Computed values

According to r2SCAN+rVV10, the reaction C6H11O* + H2O → C6H12O + OH* at a full inhibitor layer of 3-hexyne (bound by hexyne + H* → C6H11*; 2.7 per nm²) on amorphous MoO3 with an OH density of 4.1 nm⁻², as a model of native Mo oxide (1.46 nm² cell) (remark: this method missed its lab check on layers' densities and losses; one patch of a glass that a learned potential made; the reference surface relaxed to a lower form) has a reaction energy (from the separated reactants to the adsorbed products) of -0.12 eV, a reaction energy (from the separated reactants to the separated products) of 0.58 eV and a desorption energy of the gaseous product of 0.70 eV. According to r2SCAN+rVV10, the reaction Si-H* + Hf(NEtMe)4 → Si-Hf(NEtMe)3* + HNEtMe (Hf(NEtMe)4 = tetrakis(ethylmethylamido)hafnium) on Si(100)-(2×1), with one OH and one H on each dimer, and every OH on the same side of the row (1.18 nm² cell) (remark: not checked against measurements) has a reaction energy (from the separated reactants to the adsorbed products) of -0.56 eV, a reaction energy (from the separated reactants to the separated products) of -0.21 eV and a desorption energy of the gaseous product of 0.35 eV. According to rev-vdW-DF2//r2SCAN+rVV10, the reaction OctPO3H2 → C8H18O3P* + H* (by O-H scission; OctPO3H2 = octylphosphonic acid) on amorphous HfO2 surface with an OH density of 6.7 nm⁻² (2.39 nm² cell) (remark: not checked against measurements; one patch of a glass that a learned potential made) has a reaction energy (from the separated reactants to the adsorbed products) of -2.55 eV. At the optB88-vdW//r2SCAN+rVV10 level, the reaction O-H* + Cu(hfac)2 → O-Cu(hfac)* + Hhfac (Cu(hfac)2 = bis(hexafluoroacetylacetonato)copper) on methylated amorphous SiO2 with 2.8 Si-CH3/nm² and 1.4 OH/nm² (model of SiOCH) (2.90 nm² cell) (remark: not checked against measurements; one patch of a glass that a learned potential made; the slab may have a lower form) shows a reaction energy (from the separated reactants to the separated products) of 0.11 eV. According to optB88-vdW//r2SCAN+rVV10, the reaction Ru(PhEt)(Et-chd·H)* + H2 → RuH(PhEt)(Et-chd·H)* + H* (with that H on an atom that held the fragment) on β-Si3N4(0001) with 6.0 OH and 6.0 NH per nm², carrying the product of O-H* + Ru(PhEt)(Et-chd) → O-Ru(PhEt)(Et-chd·H)* (1.50 nm² cell) (remark: not checked against measurements; a product has no bond to the surface, and might desorb; other bonds change too; the slab has a lower form) has a reaction energy (from the separated reactants to the adsorbed products) of -0.64 eV. At the optB88-vdW//r2SCAN+rVV10 level, the reaction Hf(NMe2)4 → HfC8H24N4(H2)* (in which the surface's O-H bond parts, with what it took from the surface in brackets; Hf(NMe2)4 = tetrakis(dimethylamido)hafnium) at a full inhibitor layer of butylphosphonic acid (bound by BuPO3H2 + OH* → PC4H10O3* + H2O; 1.4 per nm²), less one molecule per cell, on amorphous WO3 with 4.1 OH per nm² (a model of tungsten's native oxide) (1.46 nm² cell) (remark: not checked against measurements; one patch of a glass that a learned potential made) shows a reaction energy (from the separated reactants to the adsorbed products) of -4.32 eV. According to rev-vdW-DF2//r2SCAN+rVV10, the reaction Si(OH)(OtBu)3 → C12H27O4Si* + H* (by O-H scission; Si(OH)(OtBu)3 = tris(tert-butoxy)(hydroxy)silane) at a full inhibitor layer of (dimethylamino)trimethylsilane (bound by SiMe3(NMe2) → SiC5H14N* + ½ H2; 1.9 per nm²), less one molecule per cell, on clean Ru(0001) surface (1.57 nm² cell) (remark: not checked against measurements) has a reaction energy (from the separated reactants to the adsorbed products) of -1.01 eV. According to rev-vdW-DF2//r2SCAN+rVV10, the reaction [C4H9S]* + InMe3 → Me* + [C4H9S]InMe2 (InMe3 = trimethylindium) at a full inhibitor layer of butanethiol (bound by BuSH → C4H9S* + ½ H2; 5.6 per nm²), less one molecule per cell, on clean (100)-oriented TiN surface (1.78 nm² cell) (remark: not checked against measurements; in the adsorbed product the ligand only bridges to the surface; the reference layer relaxed to a lower form) has a reaction energy (from the separated reactants to the adsorbed products) of 0.12 eV. At the optB88-vdW//r2SCAN+rVV10 level, the reaction Mo(MeCp)(CO)2(NO) → O* + C8H7MoNO2* (Mo(MeCp)(CO)2(NO) = dicarbonyl(methylcyclopentadienyl)(nitrosyl)molybdenum) at a full inhibitor layer of aniline (bound by aniline → C6H6N* + ½ H2; 2.7 per nm²), less one molecule per cell, on clean W(110) surface (1.48 nm² cell) (remark: not checked against measurements) shows a reaction energy (from the separated reactants to the adsorbed products) of -6.68 eV. At the optB88-vdW//r2SCAN+rVV10 level, the reaction 2 PC6H6O3* → PC6H6O2* + PC6H5O3* + HO* at a full inhibitor layer of phenylphosphonic acid (bound by PhPO3H2 → PC6H6O3* + ½ H2; 4.7 per nm²) on clean Cu(111) surface (1.48 nm² cell) (remark: r2SCAN+rVV10 missed its lab check on layers' densities and losses; other bonds change too; the products may lie far above their lowest places) shows a reaction energy (to the adsorbed products) of 2.23 eV. According to rev-vdW-DF2//r2SCAN+rVV10, the reaction MoO2Cl2 → MoO2Cl* + Cl* at a full inhibitor layer of butanethiol (bound by BuSH → C4H9S* + ½ H2; 5.7 per nm²), less one molecule per cell, on clean Ir(111) surface (1.59 nm² cell) (remark: not checked against measurements) has a reaction energy (from the separated reactants to the adsorbed products) of -1.50 eV. At the optB88-vdW//r2SCAN+rVV10 level, the reaction [C8H17O3P]H* + MoO2Cl2 → [C8H17O3P]MoO2Cl* + HCl at a full inhibitor layer of octylphosphonic acid (bound by OctPO3H2 → OctPO3H2*; 4.5 per nm²) on amorphous Al2O3 surface with an OH density of 7.2 nm⁻² (1.11 nm² cell) (remark: not checked against measurements; a chelated product may be lower; one patch of a glass that a learned potential made; the reference layer relaxed to a lower form; the slab has a lower form) shows a reaction energy (from the separated reactants to the separated products) of 1.17 eV. According to RPBE//r2SCAN+rVV10, the reaction C4H10O3P* + H2O → BuPO3H2 + OH* at a full inhibitor layer of butylphosphonic acid (bound by BuPO3H2 → PC4H10O3* + ½ H2; 5.4 per nm²) on bare Co(0001) (1.47 nm² cell) (remark: r2SCAN+rVV10 missed its lab check on layers' densities and losses; a structure isn't fully relaxed) has a reaction energy (from the separated reactants to the adsorbed products) of 1.32 eV, a reaction energy (from the separated reactants to the separated products) of -1.31 eV and a desorption energy of the gaseous product of -2.63 eV. At the RPBE//r2SCAN+rVV10 level, the reaction HfCl4 → HfCl3* + Cl* on bare W2N(001) with the tetragonal β-Mo2N structure (1.46 nm² cell) (remark: not checked against measurements; a structure isn't fully relaxed; its electronic state is in doubt; the slab has a lower form) shows a reaction energy (from the separated reactants to the adsorbed products) of -1.43 eV. According to rev-vdW-DF2//r2SCAN+rVV10, the reaction BuSH → SH* + C4H9* (BuSH = butanethiol) on bare cubic TaN(100), distorted (1.54 nm² cell) (remark: not checked against measurements; a structure isn't fully relaxed; its electronic state is in doubt; the ideal slab's distortion is peculiar to this cell) has a reaction energy (from the separated reactants to the adsorbed products, with the surface annealed) of -2.60 eV. At the rev-vdW-DF2//r2SCAN+rVV10 level, the reaction HfCl4 → HfCl3* + Cl* at a full inhibitor layer of butanethiol (bound by BuSH → C4H9S* + ½ H2; 5.0 per nm²), less one molecule per cell, on Mo(110) surface covered by half a monolayer of oxygen on triply coordinated sites in a (2×1) pattern (1.82 nm² cell) (remark: not checked against measurements; the inhibitors move aside, over an unknown barrier; the reference layer relaxed to a lower form) shows a reaction energy (from the separated reactants to the adsorbed products) of -0.65 eV.